{"formula": "reaction Pt(CH2CHCH2)2(g) + 2 CH3CH2I(g) + H2(g) → Pt(s) + 5 C2H4(g) + 2 HI(g)", "xc": "r2SCAN+rVV10//rev-vdW-DF2", "remark": "this method missed its lab check, putting depositions too far uphill", "reaction energy from total electronic energies [eV]": 1.94, "reaction free energy ΔG(T = 200 °C, pi = 1 bar for each gas) [eV]": -0.58, "reaction free energy ΔG(T = 300 °C, pi = 1 bar for each gas) [eV]": -1.04, "reaction free energy ΔG(T = 400 °C, pi = 1 bar for each gas) [eV]": -1.50}
{"formula": "reaction MoO2(acac)2(g) + 4/3 BH3(g) → Mo(s) + 4/3 BH2OC(CH3)(CHC(CH3)(O))(g) + 10/3 CO(g) + 3 H2(g)", "case": "acac: acetylacetonate", "xc": "optB88-vdW//rev-vdW-DF2", "remark": "this method missed its lab check, putting depositions too far uphill", "reaction energy from total electronic energies [eV]": 3.77, "reaction free energy ΔG(T = 200 °C, pi = 1 bar for each gas) [eV]": -0.43, "reaction free energy ΔG(T = 300 °C, pi = 1 bar for each gas) [eV]": -1.17, "reaction free energy ΔG(T = 400 °C, pi = 1 bar for each gas) [eV]": -1.91}
{"formula": "W(C6H6)2(gas) + 3 N2H4(gas) → W(solid) + C6H6(gas) + 6 HCN(gas) + 6 H2(gas)", "xc": "RPBE//rev-vdW-DF2", "remark": "this method missed its lab check, putting depositions too far uphill", "reaction energy from total electronic energies [eV]": 3.29, "reaction free energy ΔG(T = 200 °C, pi = 1 bar for each gas) [eV]": -4.63, "reaction free energy ΔG(T = 300 °C, pi = 1 bar for each gas) [eV]": -5.93, "reaction free energy ΔG(T = 400 °C, pi = 1 bar for each gas) [eV]": -7.24}
{"formula": "reaction Ir(MeCp)(cod)(g) + 9/2 CH3OH(g) → Ir(s) + 7 C2H4(g) + 9/2 HCHO(g)", "case": "cod: 1,5-cyclooctadiene", "xc": "optB88-vdW//rev-vdW-DF2", "remark": "this method missed its lab check, putting depositions too far uphill", "reaction energy from total electronic energies [eV]": 6.44, "reaction free energy ΔG(T = 200 °C, pi = 1 bar for each gas) [eV]": 0.69, "reaction free energy ΔG(T = 300 °C, pi = 1 bar for each gas) [eV]": -0.33, "reaction free energy ΔG(T = 400 °C, pi = 1 bar for each gas) [eV]": -1.34}
{"formula": "the reaction Sc(acac)3(g) + SiH3Cl(g) → ScSi(s) + 9/4 CH3C(O)CHCCH2(g) + 15/4 CO(g) + 19/4 H2(g) + HCl(g)", "case": "acac: acetylacetonate", "xc": "optB88-vdW//rev-vdW-DF2", "remark": "this method missed its lab check, putting depositions too far uphill", "reaction energy from total electronic energies [eV]": 15.49, "reaction free energy ΔG(T = 200 °C, pi = 1 bar for each gas) [eV]": 7.26, "reaction free energy ΔG(T = 300 °C, pi = 1 bar for each gas) [eV]": 5.82, "reaction free energy ΔG(T = 400 °C, pi = 1 bar for each gas) [eV]": 4.37}